| Formula | Symmetry | Theory | Remark | Energy relative to the composition-weighted average of GaAl₂B₅N₈ and GaIn₂B₅N₈ in their Pm forms [meV atom⁻¹] |
|---|---|---|---|---|
| GaAlInB5N8 | Pm | PBEsol | doubtful: the cell and its end members may not have kept one structure | 84.04 |